Simulation summary

According to PBE+D3(BJ), rhombohedral GaSbTe3 [R3m] has a lattice constant a of 4.124 Å, a lattice constant c of 29.11 Å, a density of 6.673 g/cm³, a mean distance to the nearest neighbour of 2.901 Å and a mean spacing of the layers of 9.704 Å.
According to DFT-PBE, Li2BiSbO6 [Amm2] has a lattice constant a of 5.938 Å, a lattice constant b of 7.090 Å, a lattice constant c of 7.453 Å, a density of 4.663 g/cm³, a mean distance to the nearest neighbour of 1.951 Å and a mean distance from Sb to its 5 nearest neighbours of 1.992 Å.
At the PBE+D3(BJ) level, monoclinic Sn4S5Se3 [Pm] shows a lattice constant a of 8.735 Å, a lattice constant b of 3.729 Å, a lattice constant c of 8.762 Å, a density of 5.093 g/cm³, a mean distance to the nearest neighbour of 2.607 Å and a β of the conventional cell of 94.99 °.
According to DFT-PBE, Fe substituting for Mo (site 2 of 2) in MoSiC2 [P3m1] (1 in 8) has a lattice constant a of 3.110 Å, a lattice constant c of 10.90 Å, a mean distance from the doped site to its 4 nearest neighbours of 1.906 Å and a change in volume per atom of -1.653 %.
At the DFT-PBEsol level, SnGe [C2/m] shows a lattice constant a of 10.58 Å, a lattice constant b of 5.336 Å, a lattice constant c of 6.419 Å, a density of 7.019 g/cm³, a mean distance to the nearest neighbour of 2.748 Å and a β of the conventional cell of 90.93 °.
According to DFT-PBEsol, a substitutional Bi impurity at the Si site in monoclinic Pt2GeSi [P21/m] (site fraction 1/8) has a lattice constant a of 5.788 Å, a lattice constant b of 3.665 Å, a lattice constant c of 6.053 Å, a mean distance from the doped site to its 8 nearest neighbours of 2.842 Å and a change in volume per atom of 3.193 %.
According to DFT-PBE, SnSb [P4/mmm] has a lattice constant a of 3.087 Å, a lattice constant c of 6.231 Å, a density of 6.727 g/cm³, a mean distance to the nearest neighbour of 3.087 Å and a shortest distance between two atoms of 3.087 Å. Experiment gives SnSb (phase not stated) a density of 6.94 g/cm³.
At the DFT-PBE level, a substitutional N impurity at the O site (next to 2 Ge and 1 W) in orthorhombic WGe2SiO8 [Immm] (with 12.5% nitrogen) shows a lattice constant a of 5.844 Å, a lattice constant b of 6.390 Å, a lattice constant c of 6.445 Å, a mean distance from the doped site to its 3 nearest neighbours of 1.890 Å and a change in volume per atom of 0.908 %.
According to DFT-PBE, a substitutional Al impurity at the Si site in cubic Si4Ge3C [P-43m] (site fraction 1/16) has a lattice constant a of 5.308 Å, a mean distance from the doped site to its nearest neighbour of 2.083 Å and a change in volume per atom of 0.513 %.
According to DFT-PBE, rhombohedral InGaCuO4 [R3m] has a lattice constant a of 3.429 Å, a lattice constant c of 24.88 Å, a density of 6.136 g/cm³, a mean distance to the nearest neighbour of 1.998 Å and a mean distance from In to its 6 nearest neighbours of 2.240 Å.
According to DFT-r2SCAN, a substitutional Cd impurity at the Al site in CuPt-ordered GaAlAs2 (site fraction 1/7) has a lattice constant a of 4.021 Å, a lattice constant c of 19.83 Å, a mean distance from the doped site to its 4 nearest neighbours of 2.598 Å and a change in volume per atom of 1.428 %.
At the DFT-PBEsol level, a substitutional Cl impurity at the O site (next to 3 Mg and 3 Zn) in monoclinic MgZnO2 [C2/m] (site fraction 1/16) shows a lattice constant a of 10.16 Å, a lattice constant b of 3.059 Å, a lattice constant c of 5.300 Å, a mean distance from the doped site to its 6 nearest neighbours of 2.401 Å and a change in volume per atom of 6.166 %.